Calculated properties

With r²SCAN+rVV10, we obtain for Ba$_{2}$MgAu$_{4}$Sb$_{3}$ [P$\bar{4}$m2] a σ$_{abs}$/V for a small spherical nanoparticle in water at λ = 400–700 nm of 16 μm²/μm³ and a σ$_{abs}$/V for a small spherical nanoparticle in water at λ = 700–1350 nm of 6.8 μm²/μm³.
Calculations on Sr$_{2}$Ag$_{3}$InSn$_{4}$ [P$\bar{4}$m2] with DFT-r2SCAN yield a σ$_{abs}$/V for a small spherical nanoparticle in water at λ = 400–700 nm of 15 μm²/μm³ and a σ$_{abs}$/V for a small spherical nanoparticle in water at λ = 700–1350 nm of 6.6 μm²/μm³.